First-principles data

tetragonal MgAg2Au5 intermetallic [I4/mmm] by r2SCAN meta-GGA → closest Ag–Ag contact distance 2.89 angstrom, closest Au–Au contact distance 2.89 angstrom, shortest Mg–Au distance 2.89 angstrom
cubic HfCrRuAl intermetallic [F-43m] by r2SCAN meta-GGA → shortest Cr–Al distance 2.72 angstrom, shortest Hf–Ru distance 2.72 angstrom
tetragonal CaPbGeCl6 [P42nm] by r2SCAN+rVV10 → shortest Ge–Cl distance 2.63 angstrom, shortest Ca–Cl distance 2.72 angstrom, shortest Pb–Cl distance 2.86 angstrom
(NH4)4(H6TeO6)2(P4O12)·2H2O [P-1] by r2SCAN+rVV10 → shortest H–O distance 0.98 angstrom, shortest N–H distance 1.03 angstrom, shortest P–O distance 1.48 angstrom, shortest Te–O distance 1.91 angstrom